DFT results

With PBEsol+DMFT at 600 K with a fixed double counting, we obtain for orthorhombic Mn2Ir intermetallic (Cmcm, No. 63) a minimum of the magnetic-ion character at the VBM and at the CBM (DMFT, 0 if gapless or if the gap is set by a wide band) of 0.00 % and a mean persistent Mn moment (DMFT) of 3.40 μB.

With DFT (r2SCAN), we obtain for Cu3ZnO4 (C222) a maximum local moment m_max of 0.61 μB, a μ0M of 0.00 T and an energy of the lowest non-ferromagnetic order relative to the ferromagnetic state of -36.4 meV per magnetic atom.

With DFT (r2SCAN), we obtain for cubic NiNb2N4 (nickel niobium nitride) (Fd-3m, No. 227) a crystal density of 6.07 g/cm^3, a formation energy ΔEcp relative to the most competing phases of 202 meV/atom, a cohesion energy of 5.86 eV atom⁻¹ and a D(EF) of 0.03 per eV per atom.

Calculations on the (0001) surface of MnPd2 (P-3m1) with DFT (r2SCAN) yield a vacuum work function of 4.56 eV.